monoclinic Fe₃Pt₄Ni₂(100) surface (C2/m, monoclinic), 7.8-Å-thick slab / DFT-PBEsol (remark: doubtful) / spin polarization near EF: -47.07 %